Q: What does r²SCAN give for an O atom (bonded to 1 Ga and 2 Zn; 3.30 Å from the defect) at an O vacancy (charge 0; the missing O was bonded to 2 Ga and 1 Zn; nearest metals Ga at 1.5 Å, Ga at 1.8 Å, Ga at 3.2 Å, Zn at 3.3 Å and Zn at 3.4 Å) in amorphous 1:1:2 indium-gallium-zinc oxide (remark: not checked against measurements; a learned potential made the glass; includes a lasting rearrangement of the glass; with the core hole its sign may differ)?
A: The initial-state O 1s binding-energy shift (relative to its element's mean in the defect-free film) is -0.14 eV and the initial-state O 1s binding-energy shift (relative to the same atom without the defect) is -0.05 eV.

Q: What does r²SCAN give for an O atom (bonded to 1 In and 3 Zn; 2.46 Å from the defect) at interstitial H (charge -1; as H on metal; nearest metals Zn at 1.6 Å, Ga at 1.7 Å, Zn at 3.0 Å, Zn at 3.2 Å and Ga at 3.3 Å) in amorphous form of InGaZnO₄ (remark: not checked against measurements; a learned potential made the glass; usually not the lowest form at this charge; without the cell's charged background, about 0.2 eV higher per unit of positive charge; with the core hole its sign may differ)?
A: The initial-state O 1s binding-energy shift (relative to its element's mean in the defect-free film) is -0.01 eV and the initial-state O 1s binding-energy shift (relative to the same atom without the defect) is -0.33 eV.

Q: What does r²SCAN give for an O atom (bonded to 2 In and 1 Ga; 2.79 Å from the defect) at an O vacancy holding two H (charge +2; as one H on metal and a hydroxyl; the missing O was bonded to 1 In, 1 Ga and 2 Zn; nearest metals Ga at 1.7 Å, Zn at 2.1 Å, Zn at 2.3 Å, In at 2.8 Å and Ga at 3.5 Å) in amorphous 1:3:2 indium-gallium-zinc oxide (remark: not checked against measurements; a learned potential made the glass; without the cell's charged background, about 0.2 eV higher per unit of positive charge; with the core hole its sign may differ)?
A: The initial-state O 1s binding-energy shift (relative to its element's mean in the defect-free film) is 0.21 eV and the initial-state O 1s binding-energy shift (relative to the same atom without the defect) is 0.15 eV.

Q: What does r²SCAN give for an O atom (bonded to 1 In, 1 Ga and 1 Zn; 3.42 Å from the defect) at an O vacancy holding two H (charge +2; as one H on metal and a hydroxyl; the missing O was bonded to 2 In and 1 Ga; nearest metals In at 2.1 Å, In at 2.4 Å, Ga at 2.4 Å, Ga at 3.2 Å and Zn at 3.5 Å) in amorphous 3:1:2 indium-gallium-zinc oxide (remark: not checked against measurements; a learned potential made the glass; without the cell's charged background, about 0.2 eV higher per unit of positive charge; with the core hole its sign may differ)?
A: The initial-state O 1s binding-energy shift (relative to its element's mean in the defect-free film) is -0.26 eV and the initial-state O 1s binding-energy shift (relative to the same atom without the defect) is -0.02 eV.

Q: What does r²SCAN give for an O atom (bonded to 1 In and 3 Zn; to 1 In and 2 Zn without the defect; 3.02 Å from the defect) at an O vacancy (charge 0; the missing O was bonded to 3 In and 1 Zn; nearest metals In at 2.0 Å, In at 2.4 Å, Zn at 2.6 Å, In at 2.8 Å and Zn at 3.4 Å) in amorphous In-Zn oxide (In:Zn = 1:1) (remark: not checked against measurements; a learned potential made the glass; with the core hole its sign may differ)?
A: The initial-state O 1s binding-energy shift (relative to its element's mean in the defect-free film) is 0.40 eV and the initial-state O 1s binding-energy shift (relative to the same atom without the defect) is 0.74 eV.

Task: estimate the r²SCAN result for an O atom (bonded to 2 Ga and 1 Zn; to 2 Ga and 2 Zn without the defect; 3.46 Å from the defect) at an O vacancy holding one H (charge -1; as H on metal; the missing O was bonded to 1 Ga and 3 Zn; nearest metals Zn at 1.5 Å, Zn at 1.6 Å, Zn at 1.8 Å, Zn at 2.0 Å and Zn at 3.3 Å) in amorphous Ga-Zn oxide (Ga:Zn = 1:2) (remark: not checked against measurements; a learned potential made the glass; metals trap two of the electrons, and in HSE06 such forms are almost never as stable as charge +1; without the cell's charged background, about 0.2 eV higher per unit of positive charge; with the core hole its sign may differ).
Answer: initial-state O 1s binding-energy shift (relative to its element's mean in the defect-free film) -0.04 eV and initial-state O 1s binding-energy shift (relative to the same atom without the defect) -0.06 eV

Task: estimate the r²SCAN result for an O atom (bonded to 3 In; to 4 In without the defect; 2.26 Å from the defect) at an O vacancy (charge +2; the missing O was bonded to 3 In and 1 Zn; nearest metals Zn at 2.1 Å, In at 2.2 Å, In at 2.3 Å, In at 2.3 Å and Ga at 3.4 Å) in amorphous 10:1:1 indium-gallium-zinc oxide (remark: not checked against measurements; a learned potential made the glass; without the cell's charged background, about 0.2 eV higher per unit of positive charge; with the core hole its sign may differ).
Answer: initial-state O 1s binding-energy shift (relative to its element's mean in the defect-free film) 0.24 eV and initial-state O 1s binding-energy shift (relative to the same atom without the defect) 0.21 eV

Task: estimate the r²SCAN result for an O atom (bonded to 2 Ga and 1 Zn; 3.52 Å from the defect) at an O vacancy (charge 0; the missing O was bonded to 3 Ga; nearest metals Ga at 1.4 Å, Ga at 1.6 Å, Ga at 2.3 Å, Zn at 3.2 Å and Ga at 3.3 Å) in amorphous Ga-Zn mixed oxide with a molar Ga-to-Zn ratio of 2:1 (remark: not checked against measurements; a learned potential made the glass; with the core hole its sign may differ).
Answer: initial-state O 1s binding-energy shift (relative to its element's mean in the defect-free film) 0.18 eV and initial-state O 1s binding-energy shift (relative to the same atom without the defect) 0.13 eV

Q: What does r²SCAN give for an O atom (bonded to 4 In; 2.38 Å from the defect) at an O vacancy (charge +2; the missing O was bonded to 4 In; nearest metals In at 2.2 Å, In at 2.2 Å, In at 2.7 Å, In at 3.4 Å and In at 3.7 Å) in amorphous 4:1:1 indium-gallium-zinc oxide (remark: not checked against measurements; a learned potential made the glass; includes a lasting rearrangement of the glass; without the cell's charged background, about 0.2 eV higher per unit of positive charge; with the core hole its sign may differ)?
A: The initial-state O 1s binding-energy shift (relative to its element's mean in the defect-free film) is -0.25 eV and the initial-state O 1s binding-energy shift (relative to the same atom without the defect) is 0.21 eV.

Q: What does r²SCAN give for an O atom (bonded to 3 In and 1 Zn; 3.94 Å from the defect) at interstitial H (charge +1; as a hydroxyl; nearest metals Zn at 2.3 Å, In at 2.6 Å, In at 2.7 Å, In at 2.7 Å and Zn at 3.0 Å) in amorphous 5:1:3 indium-gallium-zinc oxide (remark: not checked against measurements; a learned potential made the glass; without the cell's charged background, about 0.2 eV higher per unit of positive charge; with the core hole its sign may differ)?
A: The initial-state O 1s binding-energy shift (relative to its element's mean in the defect-free film) is 0.16 eV and the initial-state O 1s binding-energy shift (relative to the same atom without the defect) is 0.15 eV.

Q: What does r²SCAN give for an O atom (bonded to 2 In and 2 Zn; 3.47 Å from the defect) at interstitial H (charge +1; as a hydroxyl; nearest metals Zn at 2.3 Å, In at 2.4 Å, In at 2.5 Å, Zn at 2.6 Å and In at 3.0 Å) in amorphous 5:1:6 indium-gallium-zinc oxide (remark: not checked against measurements; a learned potential made the glass; without the cell's charged background, about 0.2 eV higher per unit of positive charge; with the core hole its sign may differ)?
A: The initial-state O 1s binding-energy shift (relative to its element's mean in the defect-free film) is -0.03 eV and the initial-state O 1s binding-energy shift (relative to the same atom without the defect) is 0.12 eV.

Task: estimate the r²SCAN result for an O atom (bonded to 2 In and 1 Ga; 3.39 Å from the defect) at an O vacancy holding one H (charge -1; as H on metal; the missing O was bonded to 3 In and 1 Ga; nearest metals In at 2.1 Å, Ga at 2.2 Å, In at 2.5 Å, In at 2.7 Å and In at 3.7 Å) in amorphous In-Ga mixed oxide with a molar In-to-Ga ratio of 3:1 (remark: not checked against measurements; a learned potential made the glass; it may ionize in a larger cell; metals trap two of the electrons, and in HSE06 such forms are almost never as stable as charge +1; without the cell's charged background, about 0.2 eV higher per unit of positive charge; with the core hole its sign may differ).
Answer: initial-state O 1s binding-energy shift (relative to its element's mean in the defect-free film) 0.30 eV and initial-state O 1s binding-energy shift (relative to the same atom without the defect) -0.14 eV

Q: What does r²SCAN give for an O atom (bonded to 3 In; 2.83 Å from the defect) at interstitial H (charge -1; as a hydroxyl; nearest metals In at 2.6 Å, Zn at 2.7 Å, In at 2.7 Å, In at 2.7 Å and In at 2.8 Å) in amorphous 2:1:2 indium-gallium-zinc oxide (remark: not checked against measurements; a learned potential made the glass; it may ionize in a larger cell; metals trap two of the electrons, and in HSE06 such forms are almost never as stable as charge +1; includes a lasting rearrangement of the glass; without the cell's charged background, about 0.2 eV higher per unit of positive charge; with the core hole its sign may differ)?
A: The initial-state O 1s binding-energy shift (relative to its element's mean in the defect-free film) is 0.03 eV and the initial-state O 1s binding-energy shift (relative to the same atom without the defect) is -0.17 eV.

Q: What does r²SCAN give for an O atom (bonded to 1 In, 2 Ga and 1 Zn; to 1 In and 2 Ga without the defect; 3.06 Å from the defect) at an O vacancy (charge +2; the missing O was bonded to 1 In, 1 Ga and 1 Zn; nearest metals Zn at 2.0 Å, Ga at 2.5 Å, In at 2.5 Å, Zn at 3.2 Å and Ga at 3.6 Å) in amorphous 4:2:3 indium-gallium-zinc oxide (remark: not checked against measurements; a learned potential made the glass; without the cell's charged background, about 0.2 eV higher per unit of positive charge; with the core hole its sign may differ)?
A: The initial-state O 1s binding-energy shift (relative to its element's mean in the defect-free film) is 0.30 eV and the initial-state O 1s binding-energy shift (relative to the same atom without the defect) is 0.70 eV.

Q: What does r²SCAN give for an O atom (bonded to 1 In, 1 Ga and 1 Zn; 2.92 Å from the defect) at an O vacancy (charge 0; the missing O was bonded to 2 In, 1 Ga and 1 Zn; nearest metals In at 1.9 Å, In at 2.2 Å, Ga at 2.4 Å, Zn at 3.0 Å and Zn at 3.4 Å) in amorphous 2:1:3 indium-gallium-zinc oxide (remark: not checked against measurements; a learned potential made the glass; includes a lasting rearrangement of the glass; with the core hole its sign may differ)?
A: The initial-state O 1s binding-energy shift (relative to its element's mean in the defect-free film) is 0.05 eV and the initial-state O 1s binding-energy shift (relative to the same atom without the defect) is 0.15 eV.

Q: What does r²SCAN give for an O atom (bonded to 4 In; 3.39 Å from the defect) at an O vacancy (charge 0; the missing O was bonded to 2 In and 1 Ga; nearest metals In at 1.7 Å, In at 1.7 Å, Ga at 2.6 Å, Ga at 3.1 Å and Ga at 3.3 Å) in amorphous In-Ga mixed oxide with a molar In-to-Ga ratio of 2:1 (remark: not checked against measurements; a learned potential made the glass; it may ionize in a larger cell; with the core hole its sign may differ)?
A: The initial-state O 1s binding-energy shift (relative to its element's mean in the defect-free film) is -0.36 eV and the initial-state O 1s binding-energy shift (relative to the same atom without the defect) is -0.29 eV.

Q: What does r²SCAN give for an O atom (bonded to 1 In and 3 Zn; 3.15 Å from the defect) at an O vacancy holding one H (charge +1; as H on metal; the missing O was bonded to 1 In and 3 Zn; nearest metals Zn at 1.9 Å, Zn at 1.9 Å, Zn at 2.5 Å, In at 2.7 Å and In at 3.3 Å) in amorphous In-Zn oxide (In:Zn = 1:3) (remark: not checked against measurements; a learned potential made the glass; the structure isn't a minimum in HSE06; without the cell's charged background, about 0.2 eV higher per unit of positive charge; with the core hole its sign may differ)?
A: The initial-state O 1s binding-energy shift (relative to its element's mean in the defect-free film) is 0.14 eV and the initial-state O 1s binding-energy shift (relative to the same atom without the defect) is 0.28 eV.

Q: What does r²SCAN give for an O atom (bonded to 1 In and 2 Ga; 2.76 Å from the defect) at interstitial H (charge -1; as H on metal; nearest metals In at 1.9 Å, In at 2.0 Å, In at 2.8 Å, In at 3.1 Å and In at 3.4 Å) in amorphous 2:2:1 indium-gallium-zinc oxide (remark: not checked against measurements; a learned potential made the glass; usually not the lowest form at this charge; without the cell's charged background, about 0.2 eV higher per unit of positive charge; with the core hole its sign may differ)?
A: The initial-state O 1s binding-energy shift (relative to its element's mean in the defect-free film) is 0.04 eV and the initial-state O 1s binding-energy shift (relative to the same atom without the defect) is -0.17 eV.

Task: estimate the r²SCAN result for an O atom (bonded to 4 In; 2.68 Å from the defect) at interstitial H (charge -1; as H on metal; nearest metals In at 1.8 Å, In at 2.3 Å, In at 2.5 Å, In at 2.5 Å and In at 3.2 Å) in amorphous form of In₂O₃ (remark: not checked against measurements; a learned potential made the glass; usually not the lowest form at this charge; without the cell's charged background, about 0.2 eV higher per unit of positive charge; with the core hole its sign may differ).
Answer: initial-state O 1s binding-energy shift (relative to its element's mean in the defect-free film) 0.08 eV and initial-state O 1s binding-energy shift (relative to the same atom without the defect) 0.22 eV

Q: What does r²SCAN give for an O atom (of a hydroxyl; neighbours Ga at 1.92 Å (which has 4 O), Zn at 2.09 Å (4 O), Zn at 2.14 Å (4 O); H at 1.004 Å; 1.0 Å from the defect) at interstitial H (charge +1; as a hydroxyl; nearest metals Ga at 2.5 Å, Zn at 2.5 Å, Zn at 2.5 Å, Zn at 2.6 Å and Zn at 2.9 Å) in amorphous In-Ga-Zn oxide (In:Ga:Zn = 1:1:4) (remark: not checked against measurements; a learned potential made the glass; without the cell's charged background, about 0.2 eV higher per unit of positive charge; with the core hole its sign may differ)?
A: The initial-state O 1s binding-energy shift (relative to its element's mean in the defect-free film) is 1.40 eV and the initial-state O 1s binding-energy shift (relative to the same atom without the defect) is 1.89 eV.

Q: What does r²SCAN give for an O atom (bonded to 3 In; 3.85 Å from the defect) at an O vacancy (charge 0; the missing O was bonded to 2 In and 1 Ga; nearest metals In at 1.6 Å, In at 1.8 Å, In at 2.7 Å, Ga at 2.8 Å and Ga at 3.4 Å) in amorphous 2:1:1 indium-gallium-zinc oxide (remark: not checked against measurements; a learned potential made the glass; with the core hole its sign may differ)?
A: The initial-state O 1s binding-energy shift (relative to its element's mean in the defect-free film) is -0.74 eV and the initial-state O 1s binding-energy shift (relative to the same atom without the defect) is -0.14 eV.

Q: What does r²SCAN give for an O atom (bonded to 3 In and 1 Zn; 3.60 Å from the defect) at interstitial H (charge +1; as a hydroxyl; nearest metals In at 2.6 Å, In at 2.7 Å, Zn at 2.9 Å, In at 2.9 Å and In at 3.1 Å) in amorphous In-Ga-Zn oxide (In:Ga:Zn = 3:1:1) (remark: not checked against measurements; a learned potential made the glass; without the cell's charged background, about 0.2 eV higher per unit of positive charge; with the core hole its sign may differ)?
A: The initial-state O 1s binding-energy shift (relative to its element's mean in the defect-free film) is 0.79 eV and the initial-state O 1s binding-energy shift (relative to the same atom without the defect) is 0.36 eV.

Task: estimate the r²SCAN result for an O atom (bonded to 2 Ga and 1 Zn; 3.02 Å from the defect) at an O vacancy (charge 0; the missing O was bonded to 2 Ga and 2 Zn; nearest metals Ga at 1.5 Å, Ga at 1.7 Å, Zn at 2.5 Å, Zn at 2.6 Å and Ga at 3.3 Å) in amorphous Ga-Zn oxide (Ga:Zn = 5:1) (remark: not checked against measurements; a learned potential made the glass; with the core hole its sign may differ).
Answer: initial-state O 1s binding-energy shift (relative to its element's mean in the defect-free film) 0.27 eV and initial-state O 1s binding-energy shift (relative to the same atom without the defect) 0.07 eV

Task: estimate the r²SCAN result for an O atom (bonded to 2 In and 2 Ga; 3.44 Å from the defect) at interstitial H (charge +1; as a hydroxyl; nearest metals In at 2.6 Å, Ga at 2.8 Å, In at 2.8 Å, Ga at 3.0 Å and Ga at 3.0 Å) in amorphous In-Ga mixed oxide with a molar In-to-Ga ratio of 1:1 (remark: not checked against measurements; a learned potential made the glass; without the cell's charged background, about 0.2 eV higher per unit of positive charge; with the core hole its sign may differ).
Answer: initial-state O 1s binding-energy shift (relative to its element's mean in the defect-free film) 0.49 eV and initial-state O 1s binding-energy shift (relative to the same atom without the defect) -0.05 eV